Ce substituting for Nb in 2H-NbS2 (space group P63/mmc) (25% Ce) was studied in mTASK, where its D(E) averaged from about 0.4 eV below to about 0.4 eV above E_F equals 0.582 states/eV per atom.
A neutral Ti vacancy (15-fold site) in Ti5Pt3 (space group P63/mcm) (32-atom cell) was studied in HSEsol, where its D(E) averaged from about 0.4 eV below to about 0.4 eV above E_F equals 0.709 states/eV per atom.
Within PBEsol, a neutral Nb-on-Hf antisite (site 2 of 2) in Hf2ZrNbN4 (space group Pmm2) (32-atom cell) is found to have a D(E) averaged from about 0.4 eV below to about 0.4 eV above E_F of 0.329 states/eV per atom.
Within HISS, a neutral yttrium-site vacancy (3-fold site) in Y5Ga2Sn (space group Fmmm) (32-site supercell) is found to have a D(E) averaged from about 0.4 eV below to about 0.4 eV above E_F of 0.549 states/eV per atom.